DFT (r2SCAN) run on amorphous In-Ga oxide (In:Ga = 1:5), O atom (bonded to 3 Ga; 3.09 Å from the defect) at an O vacancy (charge 0; the missing O was bonded to 4 Ga; nearest metals Ga at 1.9 Å, Ga at 1.9 Å, Ga at 2.4 Å, Ga at 2.8 Å and Ga at 3.1 Å) (remark: not checked against measurements; a learned potential made the glass; includes a lasting rearrangement of the glass; with the core hole its sign may differ) finished: initial-state ΔBE(O 1s) vs. the O mean in the defect-free film = -0.27 eV, O 1s BE shift (initial state only, same atom, defective minus pristine) = -0.42 eV
DFT (r2SCAN) run on InGaZnO4 with an amorphous structure, O vacancy (charge +2) (remark: not checked against measurements; a learned potential made the glass; without the cell's charged background, about 0.2 eV higher per unit of positive charge; with the core hole its sign may differ; some sites include a lasting rearrangement of the glass) finished: defect-induced change in the average initial-state 1s binding energy of the same oxygen atoms within 4 Å of the defect (mean across 71 sites) = 0.19 eV, defect-induced change in the average initial-state 1s binding energy of the same oxygen atoms within 4 Å of the defect (minimum across 71 sites) = -0.18 eV, initial-state O 1s binding energy shift (averaged over O atoms within 4 Å of the defect, relative to the same atoms in the defect-free structure, maximum of 71 sites) = 0.44 eV
DFT (r2SCAN) run on amorphous In-Zn oxide (In:Zn = 1:5), O atom (bonded to 1 In and 3 Zn; 2.95 Å from the defect) at an O vacancy holding two H (charge +2; as one H on metal and a hydroxyl; the missing O was bonded to 4 Zn; nearest metals Zn at 1.9 Å, Zn at 2.0 Å, Zn at 2.2 Å, Zn at 2.4 Å and Zn at 2.7 Å) (remark: not checked against measurements; a learned potential made the glass; without the cell's charged background, about 0.2 eV higher per unit of positive charge; with the core hole its sign may differ) finished: initial-state ΔBE(O 1s) vs. the O mean in the defect-free film = 0.07 eV, O 1s BE shift (initial state only, same atom, defective minus pristine) = 0.28 eV
DFT (r2SCAN) run on amorphous multicomponent oxide with In, Ga and Zn cations in a mole ratio of 2:1:3, O atom (bonded to 1 In, 1 Ga and 2 Zn; 3.03 Å from the defect) at an O vacancy holding two H (charge +2; as one H on metal and a hydroxyl; the missing O was bonded to 2 In and 2 Zn; nearest metals In at 2.1 Å, In at 2.2 Å, Zn at 2.6 Å, Zn at 3.1 Å and Zn at 3.2 Å) (remark: not checked against measurements; a learned potential made the glass; without the cell's charged background, about 0.2 eV higher per unit of positive charge; with the core hole its sign may differ) finished: initial-state ΔBE(O 1s) vs. the O mean in the defect-free film = 1.17 eV, O 1s BE shift (initial state only, same atom, defective minus pristine) = 0.39 eV